DFT results

According to r2SCAN+rVV10, 12.5 cat% Y-doped polar orthorhombic ZrO2 (Pca21) with charge-compensating vacancies on 3.12% of the oxygen sites and dopants sequentially filling neighboring cation layers perpendicular to the c axis (Zr28Y4O62 supercell, zero stress) (remark: the polar phase is strongly distorted) has a mean Bader charge on Y atoms of 2.25 e, a mean Bader charge on Zr atoms of 2.69 e and a mean Bader charge on O atoms of -1.36 e.

At the r2SCAN+rVV10 level, Y-doped antipolar orthorhombic Pbca Hf0.5Zr0.5O2 with 6.25% Y on the cation sites and 1.56% charge-compensating O vacancies on the O sites (epitaxially strained to the (111) plane of the polar phase at -3% biaxial strain, in its own lowest-energy orientation, single Hf15Zr15Y2O63 SQS) shows a mean Bader charge on Y atoms of 2.22 e, a mean Bader charge on Hf atoms of 2.72 e, a mean Bader charge on Zr atoms of 2.68 e and a mean Bader charge on O atoms of -1.35 e.

At the r2SCAN+rVV10 level, tetragonal (P42/nmc) ZrO2 with Y on 6.25% of the cation sites and compensating vacancies on 1.56% of the O sites (clamped to the polar phase's (001) plane at -3% biaxial strain, in its own lowest orientation, one quasi-random Zr30Y2O63 cell) shows a mean Bader charge on Y atoms of 2.25 e, a mean Bader charge on Zr atoms of 2.69 e and a mean Bader charge on O atoms of -1.35 e.

According to r2SCAN+rVV10, Y/Ta-codoped ZrO2 in the antipolar Pbca phase, 6.25 cation% Y and 6.25 cation% Ta (epitaxially strained to the (001) plane of the polar phase at 0% biaxial strain, in its own lowest-energy orientation, single Zr28Y2Ta2O64 SQS) has a mean Bader charge on Y atoms of 2.25 e, a mean Bader charge on Zr atoms of 2.69 e, a mean Bader charge on Ta atoms of 3.04 e and a mean Bader charge on O atoms of -1.34 e.

According to r2SCAN+rVV10, tetragonal (P42/nmc) Hf0.5Zr0.5O2 with Y on 6.25% of the cation sites, Ga on 6.25% of the cation sites and compensating vacancies on 3.12% of the O sites (stress-free, one quasi-random Hf14Zr14Y2Ga2O62 cell) has a mean Bader charge on Y atoms of 2.26 e, a mean Bader charge on Hf atoms of 2.73 e, a mean Bader charge on Zr atoms of 2.69 e, a mean Bader charge on Ga atoms of 1.99 e and a mean Bader charge on O atoms of -1.36 e.

According to r2SCAN+rVV10, polar orthorhombic Hf0.5Zr0.5O2 (space group 29) with cation-site Y at 12.5% and compensating O vacancies on 3.12% of the O sublattice ((111) film, in-plane biaxial strain 0%, a single quasi-random Hf14Zr14Y4O62 configuration) has a mean Bader charge on Y atoms of 2.25 e, a mean Bader charge on Hf atoms of 2.72 e, a mean Bader charge on Zr atoms of 2.68 e and a mean Bader charge on O atoms of -1.37 e.

According to r2SCAN+rVV10, antipolar Pbca HfO2 co-doped with 12.5% Y on the cation sublattice and 6.25% F on the anion sublattice (fully relaxed Hf28Y4O60F4 supercell, one special quasi-random structure) has a mean Bader charge on Y atoms of 2.26 e, a mean Bader charge on Hf atoms of 2.73 e, a mean Bader charge on O atoms of -1.37 e and a mean Bader charge on F atoms of -0.82 e.